Q: What does r2SCAN+rVV10 give for polar orthorhombic (Pca21) HfO2 with Ca on 3.12% of the cation sites and compensating vacancies on 1.56% of the O sites ((111) film at -3% biaxial strain, one quasi-random Hf31CaO63 cell)?
A: The mean net Bader charge of Ca is 1.57 e, the mean net Bader charge of Hf is 2.72 e and the mean net Bader charge of O is -1.36 e.